First-principles data

With DFT-LDA, we obtain for the (11-20) surface of HgZnSe2 (P3m1) (6.2 Å film) (remark: doubtful: it includes the strain energy of another functional's geometry) a surface energy of 0.33 J/m2. With DFT-LDA, we obtain for a CuAuSn(001) slab (I4/mmm, no. 139) (19.4 Å slab) a density of states within about 0.2 eV of the Fermi level of 0.433 states/eV per atom. Calculations on a CdMnTe$_{2}$(11$\bar{2}$0) slab (P$\bar{3}$m1, no. 164) (6.2 Å slab) with PET-OMat-S (machine-learned potential) yield a surface energy of 0.26 J/m2. Calculations on a WTiO$_{4}$(001) slab (P2$_{1}$/c, no. 14) (7.5 Å slab) with GGA-PBE yield a work function of 4.24 eV. With PET-MAD-S 1.6 (machine-learned potential), we obtain for a neutral In antisite on the Cl site in Pd$_{3}$In$_{2}$PCl (R3m, no. 160) (28 atoms per supercell, pure elements as reference) a formation energy of 1.29 eV. With revPBE, we obtain for a PbGeSSe(100) slab (Pmn2$_{1}$, no. 31) (8.0 Å slab) a calculated band gap of 0.91 eV. With PBE+D3, we obtain for an As atom occupying a Se lattice site in SnSSe (P$\bar{3}$m1, no. 164) (1 out of 8) (remark: doubtful: the moment doesn't fit the electron count, so bands are partly filled on this k-mesh) a net spin moment of the cell of 0.778 μB and a largest spin moment on one atom of 0.143 μB. With SCAN, we obtain for an isolated sheet of CdPb$_{2}$Br$_{6}$ an ionization energy of 7.25 eV.